Simulation summary

crystal; system; method; remark; result
pristine RuAl (110) facet; "surface Ru atom (bonded to 6 Al and 4 Ru, and to Br of the adsorbate; 0.1 Å above the adsorbate-free surface's top heavy atom; one of 2 alike) beside reacted HBr (split into Br (on Al and Ru) and H (on Ru)), adsorbed at a surface density of 1.00 × 10¹⁴ per cm²"; RPBE ΔSCF on r²SCAN+rVV10 geometries; "its lab check passed, but had no case like this; its calibration, in a metal, may not carry over; other products may be lower"; Ru 3d5/2 XPS peak position on a Fermi-referenced binding-energy scale calibrated with one measured line 278.72 eV
Ru(0001), with a full layer of H in fcc hollows; "surface Ru atom (bonded to 2 H and 9 Ru, and to O of the adsorbate; level with the adsorbate-free surface's top heavy atom; one of 3 alike) beside reacted atomic O (turned into OH (with H from the slab, on Ru)), coverage 0.99 per nm²"; r²SCAN ΔSCF on r²SCAN+rVV10 geometries; other products may be lower; "Ru 3d5/2 XPS peak position on a Fermi-referenced binding-energy scale calibrated with one measured line 279.98 eV; Ru 3d5/2 CLS relative to the substrate component -0.02 eV; Ru 3d5/2 BE shift from the substrate line (initial-state part only) 0.05 eV; Ru 3d5/2 XPS shift due to final-state effects, measured from the substrate's own peak -0.07 eV"